First-principles data

Fr3BrF2 in #71 was studied in r²SCAN+rVV10 shifted to the HSE06 gap, where its refractive index at 589 nm for light polarized along a equals 1.65, its index of refraction for b-polarized light (589 nm) equals 1.65 and its refractive index for 589 nm light polarised parallel to the c-axis equals 1.64.
Ca5Bi3F in I4/mcm was studied in HSE, where its computed band gap equals 0.42 eV.
Within r²SCAN, monoclinic barium bismuth oxide in #12 is found to have an elastic constant C44 of 32.5 GPa, an elastic constant C55 of 62.3 GPa, an elastic constant C66 of 34.3 GPa, an elastic constant C15 of 5.8 GPa, an elastic constant C25 of -12.9 GPa and an elastic constant C35 of -10.9 GPa.
Within r²SCAN, InIr4La2Ge3 in #115 is found to have a computed band gap of 0.00 eV.
Within r²SCAN, TbPtAl in Pnma is found to have a principal EFG component Vzz at the Al site of -1.14 ×10²¹ V/m², an Al quadrupolar asymmetry parameter ηQ of 0.56, a magnitude of the Al quadrupole coupling constant of 4.04 MHz and a highest zero-field quadrupole resonance frequency of the Al nuclei of 1.15 MHz.
Within r²SCAN, Ir2AlBa4O10 in #36 is found to have an n-type DOS effective mass of 8.3 m0, a Nc at 300 K of 6e+20 cm⁻³, an energy separation to the next conduction band of the same spin of 0.00 eV, a hole effective mass of 3.4 m0, a density of states effective mass of holes of 3.3 m0 and an effective density of states for holes at T = 300 K of 1.5e+20 cm⁻³.
Al3Ni12W in #123 was studied in r²SCAN, where its enthalpy of formation equals -0.34 eV per atom.
SnCdTl2O6 in #146 was studied in r²SCAN, where its first-neighbor distance r(Sn–O) equals 2.06 Å, its first-neighbor distance r(Tl–O) equals 2.18 Å and its first-neighbor distance r(Cd–O) equals 2.23 Å.
Within r²SCAN, Zn3Pt4Nb in #123 is found to have an intensity reflection coefficient at 450 nm of 54 %, an intensity reflection coefficient at 550 nm of 61 %, an intensity reflection coefficient at 633 nm of 61 % and an intensity reflection coefficient at 650 nm of 62 %.
Within r²SCAN, AuPd4La in #216 is found to have a distance between nearest palladium atoms of 2.67 Å, a first-neighbor distance r(La–Pd) of 3.15 Å and a first-neighbor distance r(Pd–Au) of 3.15 Å.
Sr2VCl6 in P21/c was studied in r²SCAN+U+rVV10, where its mean atomic volume equals 24.6 Å^3/atom.
Within r²SCAN, Cu2Ni5La5 in #12 is found to have an average Bader charge of La of 1.23 e, an average Bader charge of Ni of -0.97 e and an average Bader charge of Cu of -0.65 e.